Compound	System	Functional	Remark	Result
a-B0.8Ta0.2O1.7/GaN interface	-	r2SCAN	a learned potential made the glass	gate insulator density ρ_ins 3.097 g/cc; optical dielectric constant of the insulator 2.491
Si in place of Ge at the interface of TiGe2(010) on Ge(001)	1.24×10¹⁴ per cm²	r2SCAN	the contact is strongly strained; an idealized interface; this method failed its lab check	segregation energy relative to bulk germanium -0.07 eV; segregation energy from bulk TiGe2 -0.02 eV; ΔE for impurity transfer (bulk Ge → bulk TiGe2) -0.04 eV
Zr3GeO8 (001) [I-42m]/ZrS3 (001) [P21/m]	-	r2SCAN+rVV10	-	work per unit area to separate the interface into two free surfaces 0.35 J/m^2; minimum interfacial distance 3.15 Å
Hf (0001) [P63/mmc]/PbClF (001) [P4/nmm]	-	r2SCAN+rVV10	this method failed a lab check: work of separation	work per unit area to separate the interface into two free surfaces 1.76 J/m^2
Ir (111)/YPO4 (100) interface	-	r2SCAN+rVV10 with HSE06 band edges	-	barrier height ΦBn 4.18 eV
Pt (001)/brookite-type TiO2 (110) interface	-	r2SCAN+rVV10	-	interface distance d_int 2.02 Å
TiAlN2 (001) [P4/mmm] [rock salt (100)]/Sr3BiN (110) [Pm-3m]	-	r2SCAN+rVV10	-	minimum interfacial distance 2.65 Å; interface dipole 0.04 eV
amorphous Nd0.7Ta0.3O1.8 on GaN	-	r2SCAN with hybrid band edges	a learned potential made the glass; 4f levels left out	valence band lineup (GaN measured from Nd0.7Ta0.3O1.8) 0.677 eV
Cu3Au (100) [Pm-3m]/Nb2Se9 (001) [P-1]	-	r2SCAN+rVV10 with HSE06 band edges	this method failed a lab check: a barrier's change between two metals on one substrate	barrier height ΦBn 0.69 eV; barrier height ΦBp 0.80 eV
PdSi/Si (100) contact	-	r2SCAN with HSE06 band edges	this method failed its lab check	barrier height ΦBn 0.62 eV; barrier height ΦBp 0.49 eV
V2B3 (010) [Cmcm]/4H SiC (10-10)	-	r2SCAN+rVV10	this method failed a lab check: work of separation	work per unit area to separate the interface into two free surfaces 4.25 J/m^2
CdSe (0001)A [P63mc]/Ga2O3 (0001) [R-3c] heterojunction	-	r2SCAN+rVV10 with HSE06 band edges	-	valence band lineup (CdSe measured from Ga2O3) 1.77 eV; conduction band lineup (CdSe measured from Ga2O3) -1.40 eV